Computed values

Mg at the Σ5 (001) twist grain boundary in fcc Cu, substituting for Cu, 1.56 solute atoms per nm²
functional: r2SCAN + Landauer transport
remark: this method missed its lab check on pure metals' clean boundaries; may not be converged
segregation-induced change in GB specific resistance: 0.012 fΩ m²
RA product: 0.170 fΩ m²
average reflection probability R: 15.8 %
G/A (Landauer): 0.9316 ×10¹⁵ S/m²

N at the (21-31) twin boundary in hcp Ru, interstitial, 3.21 solute atoms per nm²
functional: r2SCAN + Landauer transport
remark: this method missed its lab check on pure metals' clean boundaries; may not be converged
segregation-induced change in GB specific resistance: 0.171 fΩ m²
RA product: 0.938 fΩ m²
average reflection probability R: 58.7 %
G/A (Landauer): 0.6256 ×10¹⁵ S/m²

interstitial H at the Σ5 (310)[001] symmetric tilt grain boundary in CsCl-type NiAl, 3.86 solute atoms per nm²
functional: LAK + Landauer transport
remark: the same calculation in r2SCAN missed its lab check on pure metals' clean boundaries
segregation-induced change in GB specific resistance: 0.124 fΩ m²
RA product: 0.718 fΩ m²
average reflection probability R: 41.8 %
G/A (Landauer): 0.5812 ×10¹⁵ S/m²

O at an interstitial site of the asymmetric (1 -5 5)/(-7 -1 1) grain boundary (Σ17, 61.9°) in fluorite CoSi2, site 11 of 77, sorted from most to least stable with an ML potential, 0.99 solute atoms nm⁻²
functional: r2SCAN + Landauer transport
remark: this method missed its lab check on pure metals' clean boundaries; may depend on the cell's size; may not be converged
segregation-induced change in GB specific resistance: -0.020 fΩ m²
RA product: 2.95 fΩ m²
average electron reflection coefficient, incident from the (1 -5 5) grain: 70.3 %
average electron reflection coefficient, incident from the (-7 -1 1) grain: 69.9 %
G/A (Landauer): 0.2380 ×10¹⁵ S/m²